Crystal  Space group  Case  Functional  Remark  Result
Cu  Fm-3m  randomly distributed W_Cu substitutional defects, mean over directions with stationary atoms, 12.0 defects for every 100 sites of the host lattice  r2SCAN + Kubo-Greenwood on PBEsol geometries  -  electrical resistivity in the T → 0 limit 138 uOhm cm; residual electrical resistivity normalized by defect concentration 11 μΩ cm per % of sites
a single V adatom on Si(111), with one F on each top Si atom  -  -  transition-state theory on PBEsol with r2SCAN+rVV10's prefactor  the same calculation in r2SCAN+rVV10 missed its lab check on barriers; an idealized termination; only a scale, as the barrier is under 3 kT  Γ$_{hop}$ per path in the easiest direction at 400 °C 3.2e+11 s⁻¹
Al$_2$Cu  I4/mcm  Y solute, rich limits from the elemental reference phases or the onset of spontaneous vacancy formation, neglecting secondary compound phases  optB86b-vdW on r2SCAN geometries  the same calculation in r2SCAN missed its lab check; this route is in doubt  equilibrium activation energy for diffusion by the Al vacancy mechanism, relative to its most stable site (Cu-rich limit) 1.69 eV; equilibrium activation energy Q for diffusion via Al vacancies in the Al-rich limit, measured from its lowest-energy site 1.93 eV
amorphous Nb2O5  -  reaction Nb-O + NH3 → Nb-NH2 + H-O of one molecule with one Nb-O bond, at one 1.84 Å bond picked for a low transition state, with the attacked Nb bonded to 5 O, and the leaving O to 2 Nb at an angle of 132° to the bond  rev-vdW-DF2 on r2SCAN+rVV10 geometries  barely checked against measurements; a learned potential made the glass; other bonds change too; probably about 0.2 eV too low, to judge by coupled cluster on molecules; the search is unsure in glasses with a metal  transition-state energy relative to the gas-phase molecule and pristine glass -0.08 eV; energy barrier relative to the most stable pre-reaction complex at the bond 1.20 eV
anatase TiO$_2$(001) hydroxylated to 4.7 terminal OH groups/nm²  -  surface Ti atom (bonded to 4 O, and to 2 O of the adsorbate; 1.4 Å below the adsorbate-free surface's top heavy atom) beside the adsorbed product of the step OH* + H2O2 → OOH* + H2O, coverage 0.78 × 10¹⁴ cm⁻²  PBEsol ΔSCF on r2SCAN+rVV10 geometries  the real surface's full reconstruction is left out; the product may have lower forms; less sure for a transition metal in a compound  Ti 2p3/2 relative binding energy (substrate line set to zero) -0.30 eV
α-quartz O$_2$Si  P3$_2$21  defect pair of Na at an interstitial site and substitutional Ge on the Si site (Na$_\text{i}$–Ge$_\text{Si}$), charge 0, spin 1/2, about C1 symmetry, nucleus: O with 1 Si at 1.59 Å and 1 Ge at 1.82 Å, 1.82 Å from the atom with the most spin  DD-PBE0 on HSE06 geometries  this charge is never the stable one  isotropic ¹⁷O hyperfine constant A$_{iso}$ -134 MHz; ¹⁷O anisotropic hfi parameter (A∥ − a)/2 -27.4 MHz; integrated spin magnetization in the atom's Voronoi volume 0.164 electrons
AlN(10-10), with one NH2 on each top Al and one H on each top N  -  band of the Al-N stretch of NH2 bonded to Al and Mo (mixed with the wag of NH2 bonded to Al; 2 modes per cell) at the reacting site after the step N-H* + MoO2Cl2 → N-MoO2Cl* + HCl, 0.9 nm² cell  r2SCAN+rVV10  the product may have lower forms; less sure, as it couples to atoms that were held  lowest harmonic frequency in the band 636 1/cm; harmonic vibrational frequency of the band's highest mode 650 1/cm
rhombohedral AlLaO$_3$  R-3c  defect pair of substitutional N on the O site and substitutional Hf on the Al site (NO–HfAl), in the q = +2 charge state  r²SCAN  such values missed their lab check  initial-state O 1s BE shift vs. pristine bulk (one atom, 2.2 Å from defect center) 0.48 eV; mean initial-state O 1s binding energy shift of 2 atoms at 2.3 Å from the defect centre, relative to the pristine crystal 0.62 eV; initial-state O 1s BE shift vs. pristine bulk (one atom, 2.4 Å from defect center) 0.74 eV; initial-state O 1s BE shift vs. pristine bulk (one atom, 2.5 Å from defect center) 2.70 eV; initial-state O 1s BE shift vs. pristine bulk (one atom, 3.1 Å from defect center) 0.71 eV; initial-state O 1s BE shift vs. pristine bulk (one atom, 3.3 Å from defect center) 0.10 eV
HfO2  Pca21  Ti on Hf's site next to Zr on Hf's site, charge -1, spin 1/2, about C1 symmetry, nucleus: O with 3 Hf at 2.09 to 2.20 Å and 1 Ti at 2.18 Å, 2.18 Å from the atom with the most spin  PBEsol on HSE06 geometries  the electron may be partly the host's own  isotropic ¹⁷O hyperfine constant A$_{iso}$ 2.31 MHz; ¹⁷O anisotropic hfi parameter (A∥ − a)/2 -2.41 MHz; ¹⁷O quadrupolar coupling constant C$_Q$ -1.50 MHz; integrated spin magnetization in the atom's Voronoi volume 0.016 electrons
A-La$_2$O$_3$  -  defect pair of H at an interstitial site and substitutional Si on the La site (H$_\text{i}$–Si$_\text{La}$), charge +2, atom: O with 1 H at 0.98 Å and 5 La at 2.61 to 2.82 Å, 1.0 Å from the defect  r2SCAN ΔSCF  such values missed their lab check  oxygen 1s core-electron binding energy minus its value at the same site in the defect-free lattice 2.70 eV; O 1s core-level shift with respect to the site-averaged pristine bulk value 2.44 eV; O 1s initial-state CLS vs. the equivalent site in defect-free bulk 1.61 eV; final-state relaxation contribution to the O 1s BE shift from the perfect-lattice value at the same site 1.09 eV
Ge vacancy near the SiO$_2$/strained Si$_{0.5}$Ge$_{0.5}$(001) interface (in-plane lattice parameter of Si)  -  depth in Si$_{0.5}$Ge$_{0.5}$ = 2.0 Å relative to interface 2, first-shell neighbours 1×Ge, 3×Si  HSE  one site in one model; the defect moves or rebonds away from this site  net spin moment of the cell at charge -2 0.00 Bohr magnetons; shortest distance between Si atoms on opposite sides of the vacancy, charge state -2 2.39 Å
Co(0001) (clean surface)  -  N atom (in C6H18N3Ti; bonded to 2 C and Ti; one of 2 alike) of the adsorbed product of the step Ti(NMe2)4 → Ti(NMe2)3* + NMe2*, coverage 1.19 × 10¹⁴ cm⁻²  RPBE ΔSCF on r2SCAN+rVV10 geometries  not checked against measurements; the product may have lower forms; the hole is probably overscreened in this small cell  N 1s binding energy shift with respect to N bound to 2 C and one Ti in gas-phase TDMAT (work function of the adsorbate-free surface added) -0.14 eV
HfSiO$_4$/Si(001) interface with a nearby oxygen vacancy  -  interface 2 (bottom Si(001) face against a-HfSiO$_4$), d = 2.9 Å into the HfSiO$_4$, site bonded to 3 Hf atoms  HSE  one site in one model; the carrier is trapped on other atoms nearby; this method missed its lab check  isotropic hyperfine coupling constant A$_{iso}$ of the 29Si nucleus with the most spin density, charge state +1 -272.5 MHz
amorphous In-Ga-Zn-O (In:Ga:Zn = 4:2:3)  -  In atom (bonded to 5 O; 3.05 Å from the defect) at an O vacancy with one H 2.2 Å away (charge -1; as H on metal; the missing O was bonded to 1 In, 1 Ga and 2 Zn; the metals nearest to the vacant site are Zn at 1.4 Å, Ga at 1.5 Å, Zn at 2.0 Å, In at 2.4 Å and Zn at 3.4 Å)  HSE06 on r2SCAN geometries  such values missed their lab check, which had only other elements; a learned potential made the glass; it may ionize in a larger cell; metals trap two of the electrons, and in HSE06 such forms are almost never as stable as charge +1  QCC C_Q for In-115 -206 MHz
H_i defect in amorphous In-Ga-Zn oxide, cation ratio In:Ga:Zn = 3:1:2  -  realization no. 2 of the 168-atom cell  HSE06 (relaxed in HSE06) + transition-state theory with r2SCAN prefactors  a learned potential made the glass; the activation energy is too high, to judge by measurements  activation energy of the defect diffusion coefficient, charge +1, 100–400 °C 1.40 eV; log10 of the pre-exponential factor of the diffusion coefficient in cm²/s, q = +1, from 100 to 400 °C -1.4
AbbA BaaB Ga$_2$SSe homobilayer of GaSe-type layers, sequence Se-Ga-Ga-S / S-Ga-Ga-Se from the bottom up  -  stacking notation starts at the bottom, capitals mark anions  HSE06 on r2SCAN+rVV10 geometries  not checked against measurements  calculated VBM–CBM gap 2.70 eV